unimolecular decomposition of CHF=CF to CHFC + F in the gas phase, parent molecule: 1,2-difluorovinyl radical | ωB97M-V//ωB97X-D3(BJ) (remark: not checked against measurements) | BDE at 0 K: 4.27 eV
slab model of the orthorhombic Pca21 Hf0.5Zr0.5O2 (101) surface (free-standing, 5 cation layers), polar axis along c, alternating Hf and Zr planes, clean surfaces | one-shot HSE06 on r2SCAN+rVV10 orbitals and geometries (remark: not checked against measurements; it may have no barrier to the lower form; only metastable; the k-mesh can miss a band edge) | EA (bulk band edge, positive polar face): 1.27 eV | Eea relative to the bulk conduction-band edge (negatively polarised face): 2.30 eV
substitutional C on the Se site in freestanding 1T-HfSe2 monolayer | r2SCAN+rVV10 + spin-orbit coupling (remark: depends on the cell's size; one charge is never the lowest in HSE06 (negative U); such values missed their lab check) | (0/-1) thermodynamic transition level above the valence band edge: 0.18 eV | (0/-1) thermodynamic transition level below the conduction band edge: 0.60 eV | ε(0/-1) vs. vacuum: -5.53 eV
bare RuAl(110), F atom (bonded to Al and Ru of the surface) of reacted MoF6 (split into F5Mo (on Al and Ru) and F (on Al and Ru)), coverage 1.00 per nm² | r2SCAN+rVV10 (remark: other products may be lower) | bond length between adsorbate F and surface Al: 1.76 angstrom | bond length between adsorbate F and surface Ru: 2.41 angstrom | height above the topmost non-hydrogen atom of the adsorbate-free surface: 1.4 angstrom
interstitial H in amorphous In-Ga-Zn oxide (In:Ga:Zn = 5:1:3), 168-atom sample no. 5 | DFT-r2SCAN (remark: a learned potential made the glass; not checked against measurements) | average energy across every O site relative to the most stable form found, +1 charge state: 1.17 eV | site-to-site energy standard deviation over all O sites, charge +1: 0.39 eV
InGaZnO4 (space group P2/m), Al on Ga's site next to interstitial F, Ga and Zn ordered in rows, charge +2, spin 3/2, about C1 symmetry, nucleus: Al with 5 O at 1.82 to 1.96 Å and 1 F at 1.84 Å, part of the defect, 1.96 Å from the atom with the most spin | DFT-HSE06 | ²⁷Al quadrupolar coupling constant: 7.81 MHz | nuclear quadrupole coupling asymmetry η: 0.54 | site spin magnetisation (Voronoi-cell integration): -0.008 electrons | integrated s spin density inside the atomic PAW sphere: -0.003 electrons | integrated p spin density inside the atomic PAW sphere: -0.005 electrons | atomic d spin population ρd (PAW sphere): -0.001 electrons
(111) surface of silicon with one Cl atop every top-layer Si atom, etch step (*Si)2SiCl2 + Cl2(g) → (*Si)SiCl3 + *SiCl (Cl2 breaking the Si-Si back bond; once the site has reacted with 1 Cl2), surface area of 1.15 nm² per cell | ωB97M-V//r2SCAN+rVV10 (remark: not checked against measurements; a ligand bridges two atoms, which the equation doesn't show; an adsorbed atom starts beneath the surface; includes the strain of a crowded layer; other bonds change too) | reaction energy with the separated reactants as the zero of energy: -0.95 eV
lone oxygen adatom on otherwise adsorbate-free β-Si3N4(0001) | transition-state theory on r2SCAN+rVV10 (remark: this method missed its lab check on barriers; the surface is metastable, as it has a lower form) | surface-diffusion hop rate per path, lowest-barrier direction, 25 °C: 1.8e-11 s⁻¹ | surface-diffusion hop rate per path, lowest-barrier direction, 100 °C: 1e-06 s⁻¹ | surface-diffusion hop rate per path, lowest-barrier direction, 250 °C: 0.28 s⁻¹ | surface-diffusion hop rate per path, lowest-barrier direction, 400 °C: 290 s⁻¹
amorphous WO3 with 4.1 OH per nm² (a model of tungsten's native oxide), inhibitor layer of butanethiol (bound by BuSH + OH* → C4H9S* + H2O), 1.46 nm² cell | rev-vdW-DF2//r2SCAN+rVV10 (remark: r2SCAN+rVV10 missed its lab check on layers' densities and losses; one patch of a glass that a learned potential made; the full layer is unfavourable at 200 °C and 100 Pa; this layer may not form) | saturation coverage, until sites run out or further molecules gain over 0.5 eV less than the first: 4.1 molecules per nm²
molecular O2 trapped interstitially in an amorphous In/Ga/Zn oxide, In:Ga:Zn = 5:1:6, void-adjacent site whose q = 0 configuration is triplet O2 bound end-on to In, O–In = 2.60 Å, distal O not metal-bound | DD-PBE0 (remark: a learned potential made the glass; not checked against measurements, and a related check on crystals missed; one site in one model) | (0/-2) thermodynamic transition level below the conduction band edge: 0.76 eV | (0/-1) thermodynamic transition level below the conduction band edge: 0.99 eV | (-1/-2) thermodynamic transition level below the conduction band edge: 0.52 eV
hydrogenated a-SiCN containing 21 atom % H (Si46N32C26H28 supercell), reaction Si-H + H2O → Si-OH + H2 of one molecule with one Si-H bond, for the bond that gave the lowest TS in the search | r2SCAN+rVV10 (remark: barely checked against measurements; the glass is a bond-switching model; this glass's gap and easiest reactions may be those of defects; probably about 0.2 eV too low, to judge by coupled cluster on molecules) | transition-state energy above the molecule's lowest state beside the bond: 1.45 eV
CH3C(CH3)NCH(a) → CH3C(CH2)NCH(a) + H(a) on the Si-terminated (111) face of CoSi2 | harmonic transition-state theory on optB88-vdW//rev-vdW-DF2 (remark: the same calculation in rev-vdW-DF2 missed its lab check on barriers) | log10 of the forward rate coefficient in s⁻¹ at 200 °C: 3.1 | log10 of the forward rate coefficient in s⁻¹ at 300 °C: 4.7 | log10 of the forward rate coefficient in s⁻¹ at 400 °C: 5.9 | base-10 logarithm of the per-site reverse rate constant in s⁻¹ at 300 °C and unit coverages: 7.5
amorphous InGaO_x (In/Ga = 1/2), O atom (bonded to 2 Ga at 1.82 to 1.85 Å), pristine structure from quench run 2 | HSE06 on r2SCAN geometries (remark: such values missed their lab check; a learned potential made the glass) | ¹⁷O QCC (C_Q): 5.31 MHz
the gas-phase reaction Nb(iPr)F4 → NbF4 + iPr | a collision-limit estimate on ωB97M(2)//PBE0-D3(BJ) (remark: not checked against measurements) | upper bound on log10(k∞/s⁻¹) at 200 °C: -4.1 | upper bound on log10(k∞/s⁻¹) at 300 °C: 0.0 | upper bound on log10(k∞/s⁻¹) at 400 °C: 2.9
an isolated pair of neutral O and Au atoms, lowest electronic state found, relative to the separate atoms | scalar-relativistic CCSD(T) (remark: not checked against measurements) | interaction energy ΔE_int at 1.1 Å: 35.77 eV | interaction energy ΔE_int at 1.2 Å: 19.97 eV | interaction energy ΔE_int at 1.3 Å: 10.30 eV | interaction energy ΔE_int at 1.4 Å: 4.522 eV | interaction energy ΔE_int at 1.5 Å: 1.206 eV | interaction energy ΔE_int at 1.6 Å: -0.604 eV
wurtzite GaN with Lu on 33.3% of the cation sites, (0001) film at -3% biaxial strain, one quasi-random Ga32Lu16N48 cell, single domain | DFT-PBEsol (remark: not checked against measurements) | second-order elastic constant C11: 266 GPa | second-order elastic constant C12: 145 GPa | second-order elastic constant C13: 124 GPa | second-order elastic constant C33: 271 GPa | second-order elastic constant C44: 49 GPa